Calculated properties

compound; symmetry; theory; ΔE_f [eV atom⁻¹]
ordered Mg0.2Zn0.8S; I-4m2; LDA; -1.01
Ti4C2GeZn; P-6m2; SevenNet-l3i5 (machine-learned potential); -0.77